{"formula": "Sr8Fe3N8", "sg": "C2/m", "xc": "r2SCAN", "E_form [eV per atom]": -0.8}
{"formula": "α-KNO3", "sg": "Pnma", "xc": "r2SCAN", "E_form [eV per atom]": -1.1, "lab value": "formation enthalpy -495 kJ/mol (298 K)"}
{"formula": "LiCo2AlO4", "sg": "P-42m", "xc": "r²SCAN+U", "E_form [eV per atom]": -2.1}
{"formula": "SrEu₄O₅ (strontium europium oxide)", "sg": "I4/m, tetragonal", "xc": "r2SCAN", "E_form [eV per atom]": -3.0}
{"formula": "Ba₂AuN (barium gold nitride)", "sg": "P3̄m1, trigonal", "xc": "r²SCAN+rVV10", "E_form [eV per atom]": -0.7}
{"formula": "IrTaO₄ (iridium tantalum oxide)", "sg": "Imma, orthorhombic", "xc": "r2SCAN", "E_form [eV per atom]": -2.0}
{"formula": "K2BaO2", "sg": "I-42d", "xc": "HSE06", "E_form [eV per atom]": -1.6}
{"formula": "ordered Cs₀.₅Na₀.₅Au", "sg": "I4̄2d, tetragonal", "xc": "r2SCAN", "E_form [eV per atom]": -0.1}
{"formula": "Fe₂IrH (iron iridium hydride)", "sg": "P3̄m1, trigonal", "xc": "r2SCAN", "E_form [eV per atom]": 0.0}
{"formula": "Cs₃EuI₅ (cesium europium iodide)", "sg": "I4/mcm, tetragonal", "xc": "PBE", "E_form [eV per atom]": -1.5}
{"formula": "Be₂MnF₆ (beryllium manganese fluoride)", "sg": "C2, monoclinic", "xc": "r²SCAN+U", "E_form [eV per atom]": -3.3}
{"formula": "CoV2O4", "sg": "I41/amd", "xc": "r²SCAN+U", "E_form [eV per atom]": -2.2}
{"formula": "VNiBe intermetallic", "sg": "Pnma, orthorhombic", "xc": "r2SCAN", "E_form [eV per atom]": -0.2}
{"formula": "Na₄Cu₁₀S₉ (sodium copper sulfide)", "sg": "P3m1, trigonal", "xc": "r2SCAN", "E_form [eV per atom]": -0.5}
{"formula": "CeSi2", "sg": "I41/amd", "xc": "PBE", "E_form [eV per atom]": -0.7, "lab value": "formation enthalpy -218 kJ/mol (298 K)"}
{"formula": "YRhAl intermetallic", "sg": "Pnma, orthorhombic", "xc": "r2SCAN", "E_form [eV per atom]": -1.0}